DFT results

r²SCAN predicts that an O atom (bonded to 3 In at 2.00 to 2.05 Å) in amorphous indium gallium oxide with an atomic In:Ga ratio of 1:1 (quenched sample no. 6, free of defects) (remark: such values missed their lab check; a learned potential made the glass) has a ¹⁷O quadrupolar coupling constant C_Q of 5.97 MHz and a quadrupolar asymmetry parameter η_Q of 0.20.

r2SCAN+rVV10 gives the reaction N(surface) + 3/2 Cl2(g) → 3 Cl(surface) + 1/2 N2(g) on initially bare NbN(100) after substitution of 1.3 N per nm², each by 3 Cl (surface area of 0.78 nm² per cell) (remark: not checked against measurements) a mean reaction energy between zero coverage and this coverage of -5.91 eV.

r2SCAN+rVV10 predicts that GaN (101̄0) slab with every top Ga bonded to one NH₂ and every top N to one H, after swapping 4.1 NH₂/nm² for Cl (surface area of 0.99 nm² per cell) (remark: from a provisional projection) has an initial-state average ICOHP of the back bonds to N left unbroken, for surface Ga that gains 1 added Cl neighbours of -5.46 eV and an ICOHP_avg,after of retained Ga–N back bonds for surface Ga coordinated by 1 added Cl of -5.71 eV.

HSE06 gives interstitial O in loosely packed, low-density amorphous InGaZnO₄ (5.53 g/cm³) (at a site where it rests at charge 0 as a peroxide ion, with O bonded to Zn at 2.00 Å, Ga at 2.05 Å, In at 2.38 Å, and O bonded to Zn at 1.97 Å, Zn at 2.11 Å, Fermi level at the conduction band minimum, against ½O2) (remark: a learned potential made the glass; not checked against measurements, and a related check on crystals missed; a single hole may be bound too weakly; one site in one model; includes a lasting rearrangement of the glass) a formation energy at charge -1 of -0.07 eV.

harmonic transition-state theory on r2SCAN+rVV10//rev-vdW-DF2 predicts that the reaction MoCp2* → Mo(cyclo[CCHCHCHCH])(Cp)* + H* on Si-terminated Mo3Si(110) (remark: the same calculation in rev-vdW-DF2 missed its lab check on barriers; an adsorbate's ring lies on the surface, and has nearly left its metal) has a decadic logarithm of the forward rate coefficient in s⁻¹ at 200 °C of 9.7, a decadic logarithm of the forward rate coefficient in s⁻¹ at 300 °C of 10.4 and a decadic logarithm of the forward rate coefficient in s⁻¹ at 400 °C of 10.9.

RPBE//r2SCAN+rVV10 predicts that the etch step (*Si)GeBr3 + HBr(g) → *SiH + GeBr4(g) (HBr breaking the last Ge-Si back bond) on H-terminated Si(111) (one H per surface Si atom) (simulation cell of 1.15 nm²) (remark: r2SCAN+rVV10 missed its lab check on barriers) has an activation energy E_a with respect to the adsorbed reactant state of 1.87 eV, a transition state energy E_TS referenced to the free reactants of 1.93 eV, a reverse barrier from an intermediate of 2.31 eV and an overall activation energy (maximum energy rise from any state to any later state, desorption included) of 1.93 eV.

HSE06 predicts that Ge_La in hexagonal La₂O₃ (spin magnetic moments of 1 and 0 μB in charge states 0 and -1, respectively, metastable in charge state 0) (remark: one charge is never the lowest (negative U); such values missed their lab check) has a spectral width of the emission at T = 0 K (e⁻ capture, initial q = 0) of 0.53 eV.

rev-vdW-DF2 gives the reaction Rh(EtCp)(CO)2* + O* → Rh(cyclo[C(CHCH3)CHCHCHCH])(CO)2* + OH* on Rh(111) precovered with 7.6 O per nm² (in-plane cell area 1.57 nm²) (remark: the layer has a lower arrangement that the search missed; the layer rearranges into a higher form than its reference, and a lower one may exist; the search may have missed a lower arrangement of the layer) a d_TS(C-H), breaking bond of 1.40 angstrom, a H···O distance in the TS geometry (bond making) of 1.17 angstrom, an abs(ν_imag) at the TS, rigid slab of 1097 cm^-1, a net adsorbate charge at the transition state from Bader analysis of -0.27 e and a ZPE correction to the forward barrier of -0.18 eV.